{"compound": "tetragonal Mg4MnTe4Se(132) surface", "space_group": "I-4, no. 82", "system": "top layer Mg, then Mg2MnTe4Se", "method": "r2SCAN+rVV10", "averaged surface energy E_surf [J/m^2]": 0.50, "azimuthally averaged mean surface stress (tensile > 0) [N/m]": 0.2}
{"compound": "monoclinic Pr2(HPO3)3·H2O", "space_group": "P21/c, no. 14", "system": "O vacancy, 4e (0.34, 0.12, 0.8), μi from equilibrium with the host's decomposition phases", "method": "r2SCAN with HSE06 band edges", "remark": "further charges may be stable", "defect formation energy ΔHD,q (q = +2, EF = EV) [eV]": -5.28, "defect formation energy ΔHD,q (q = 0, EF = EV) [eV]": 0.36}
{"compound": "β-Si3N4", "system": "P on the Si site", "method": "HSE06", "remark": "some electrons of P_Si(-3) may be the host's own", "(-/3-) transition level above the valence band [eV]": 4.99, "(-/3-) transition level below the conduction band [eV]": 0.79}
{"compound": "tetragonal Mg6CdZnO8", "space_group": "P4/mmm, no. 123", "system": "Al on the Zn site", "method": "HSE06", "remark": "further charges may be stable", "(+/0) donor level above the valence band [eV]": 2.94, "(+/0) donor level below the conduction band [eV]": 0.02}
{"compound": "rhombohedral CdGa4As4Se", "space_group": "R3m, no. 160", "system": "Se vacancy", "method": "r2SCAN with HSE06 band edges", "(0/-) acceptor level above the valence band [eV]": 0.95, "(0/-) acceptor level below the conduction band [eV]": 0.16}
{"compound": "monoclinic Ti5TaO12(010) surface", "space_group": "C2/m, no. 12", "system": "top layer 3 O, then Ti5TaO6", "method": "r2SCAN", "surface energy γ [J/m^2]": 0.63}
{"compound": "tetragonal MgGa2SnAs4", "space_group": "I-42m, no. 121", "system": "Sn on the Ga site, growth conditions most conducive to defect formation", "method": "r2SCAN+rVV10 with HSE06 band edges", "defect formation energy ΔHD,q (q = +1, EF = EV) [eV]": -0.62, "defect formation energy ΔHD,q (q = 0, EF = EV) [eV]": 0.54}
{"compound": "orthorhombic BaCuTe2O7(010) surface", "space_group": "Ama2, no. 40", "system": "top layer a half-occupied layer of O, then O", "method": "r2SCAN", "surface relaxation Δz of the outer O atoms (relative to the slab center, outward positive) [Å]": 0.28}